InGaAl8P8Sb2 in C2, monoclinic by GGA-PBEsol → hole effective mass m_h* harmonically averaged over directions 0.323 m0, ΔE_mix vs. Imm2 InAl4P4Sb and Imm2 GaAl4P4Sb 0.648 meV atom⁻¹
BaCa in P4/nmm, (100) surface, 7.0 Å film by HSE12s → DOS within ~0.2 eV of E_F 1.145 states/eV per atom
WMoS2Te2 in P2/m, monoclinic by PET-OMAD-S+D3(BJ) (machine-learned potential) (remark: without LO-TO splitting) → highest Γ-point phonon frequency 415 1/cm
tantalum(V) oxide in Cmmm, orthorhombic, Mo incorporated on the Ta sublattice, Mo doping level: 25% by GGA-PBEsol (remark: doubtful: the moment doesn't fit the electron count, so bands are partly filled on this k-mesh) → net magnetic moment of the simulation cell (spin only) 0.795 Bohr magnetons, maximum local spin moment 0.395 Bohr magnetons